A (100) film of TiSi (about 11 Å thick, with Zr for the outermost Ti) was studied in GGA-PBE (remark: doubtful), where its density of states within about 0.2 eV of the Fermi energy equals 0.562 states/eV per atom.
Within GGA-PBE, the alpha-cobalt metal (10-10) surface (8.6 Å slab) is found to have a mean nearest-neighbor separation of 2.443 Å, a slab thickness between the outermost nuclei of 7.036 Å and a minimum nearest-neighbour distance of 2.427 Å.
Within DFT-LDA, Al2Sb2ScV (F222) is found to have a density of states within about 0.4 eV of the Fermi energy of 0.618 states/eV per atom.
BiNa2Sn5 (I4/mmm) was studied in MACE-MPA-0 (machine-learned potential), where its Debye temperature from elastic constants equals 156.5 K.
Within GGA-PBEsol, Hg3Zn3STe5 (P3m1) is found to have a compression modulus of 48 GPa.
Within DFT-LDA, neutral Ga on the As site in AlAsGaP (Pmm2) (32-atom host supercell, chemical potentials taken from the elemental phases) (remark: doubtful: it includes the strain energy of another functional's geometry) is found to have a formation enthalpy of 2.7 eV.
Within GGA-PBE, HfSe2TaTe2 (Pm) is found to have a density of states within about 0.2 eV of the Fermi energy of 0.446 states/eV per atom.
A neutral Mg monovacancy in H2MgMoO5 (P-1) (36 atoms per supercell) was studied in GGA-PBEsol, where its calculated width of the largest electronic gap close to EF equals 3.058 eV and its calculated energy gap between occupied and unoccupied states equals 3.058 eV.
Experimentally, Mg0.5Zn0.5O (alloy) has a band gap of 4.5 eV (film, metastable solid solution). Within GGA-PBE, MgO2Zn (P3m1) is found to have a calculated width of the largest electronic gap close to EF of 1.636 eV and a calculated energy gap between occupied and unoccupied states of 1.636 eV.
Within AM05, CsK3Ag4O4 (Imm2) (remark: doubtful) is found to have a directionally averaged hole effective mass (harmonic mean) of 2.548 m₀.
A sheet of MgCdCl2Br2 (Cm) (1 layer) was studied in HSE06 hybrid DFT, where its E_vac − E_VBM equals 8.1 eV.
Within HSE06 hybrid DFT, the elemental silicon-I (001) surface (H-passivated thin film, t = 12.3 Å) is found to have an electron affinity (EA) of 3.6 eV.